ZrTiSi<sub>4</sub> [Amm2]; DFT (LDA); longest distance from Si to its first shell of neighbours: 3.064 Å
SiC [Cm], +0.8% uniaxial strain along [010]; DFT-PBEsol; longest distance from Si to its first shell of neighbours: 1.944 Å; mean transverse strain: -0.177 %